Computed values

monoclinic ZrO₂, vacancy–vacancy defect pair (VZr–VO), charge -3, spin 1/2, on the O site with 3 Zr at a mean 2.09 Å, about C1 symmetry, nucleus: Zr with 7 O at 2.06 to 2.28 Å, 3.39 Å from the atom with the most spin by DD-PBE0 on HSE06 geometries (remark: hardly checked against measurements for such a metal; much of the isotropic part may be the PAW potential's error; the isotropic part is numerically unsure by about 3 MHz; the orbital term is left out, and may be large; the isotropic part lacks core polarization) -> isotropic component of the ⁹¹Zr hyperfine tensor -9.86 MHz